DFT results

1. Cs₂NaRhCl₆ in Fm3̄m, No. 225: DFT-PBEsol cell volume per atom 26.5 Å^3/atom
2. Pb3Be2S5 in R-3m: DFT-PBEsol lowest zone-center optical phonon frequency (negative if imaginary) -139.6 1/cm